Compound, Symmetry, System, Method, Remark, Defect formation energy [eV]
Ag₂HgSe₂, No. 12, "neutral mercury interstitial, 35-atom cell, from the pure elements", HSE06, doubtful: it includes the strain energy of another functional's geometry, 1.3
Y₃As₂Bi, No. 164, "neutral bismuth antisite on the arsenic site, 24-atom cell, from the pure elements", SevenNet-l3i5 (machine-learned potential), -, 1.7